Task: estimate the r²SCAN+rVV10 result for Ge2SeTe (space group Pmn21) (+2.25% shear strain between [001] and [010]).
Answer: reciprocal of the direction-averaged inverse hole effective mass 0.204 m0, strain energy 0.556 meV/atom and shearing stress (τ) 0.287 GPa